{"compound": "VPt2Al4", "space_group": "R-3m", "method": "PBEsol", "remark": "not the ground state", "elastic constant C33 [GPa]": 283.0, "elastic constant C44 [GPa]": 69.74, "frequency of the highest optical mode at Γ in the computed cell [cm-1]": 365.9, "largest local magnetic moment (spin contribution) [μB]": 1.988, "ν_VRH": 0.283, "aggregate compressional wave velocity VP [km/s]": 5.584}